bare θ-TaN(0001), ending in Ta, ordered monolayer of the carboxylic acid C11H5F17O2 (R-COOH → RCOO* + ½ H2, R = 1H,1H,2H,2H-perfluorodecyl), 3.84 molecules per nm², 2 per cell by BEEF-vdW on rev-vdW-DF2 geometries (remark: not checked against measurements; the uncoated surface has a lower, rebuilt form; a carboxylate has bent over, and binds through its carbon too) → SAM formation energy per molecule vs the unfunctionalized surface and gas-phase precursor (negative if exothermic) -3.29 eV